Calculated properties

crystal & symmetry & functional & D(E) averaged from about 0.2 eV below to about 0.2 eV above E$_F$ [states/eV per atom] \\
\hline
W$_3$Pt & Pm-3n & HSE06 & 0.651 \\